First-principles data

Compound  System  Functional  Remark  Length of the shortest nitrogen–titanium bond [Å]  Length of the longest nitrogen–titanium bond [Å]  N–W bond length to the adsorbate [Å]
bare TiN(100)  surface N atom (bonded to 5 Ti, and to W of the adsorbate; 0.1 Å below the adsorbate-free surface's top heavy atom) beside the adsorbed product of the step WF5* → WF4* + F* (earlier: WF6 dissociates at its bond to F), coverage 0.86 per nm²  r2SCAN+rVV10  the product may have lower forms  1.98  2.18  1.98